Simulation summary

orthorhombic CaYGa [Pnma, no. 62] by r2SCAN (remark: metallic, and in good metals electrons carry most of the heat) -> Pugh's ductility index (B/G) 1.67, longitudinal sound velocity 3.78 km s⁻¹, speed of sound (transverse waves) 2.18 km s⁻¹, average acoustic velocity 2.42 km s⁻¹, Debye temperature (ΘD) 240 K, minimum lattice thermal conductivity 0.50 W/m-K
hexagonal TiSb [P6_3/mmc, no. 194] by r2SCAN -> imaginary dielectric function ε2 (interband only) at 3 eV 18, imaginary dielectric function ε2 (interband only) at 5 eV 9.0